DFT results

Task: estimate the MACE-MPA-0 (machine-learned potential) result for rhombohedral ordered Hg0.4Zn0.6S0.2Se0.8 [R3m, no. 160].
Answer: stiffness matrix element C44 16.11 GPa, Poisson's ratio (Hill) 0.333, polycrystalline longitudinal sound velocity 3.532 km/s, transverse sound velocity v_t of the polycrystalline aggregate 1.769 km/s and θ_D from the mean sound velocity 200.2 K